Computed values

| crystal | symmetry | functional | formation energy [eV atom⁻¹] |
|---|---|---|---|
| Mn3FeGe3 | Cmc21 | DFT (r2SCAN) | -0.10 |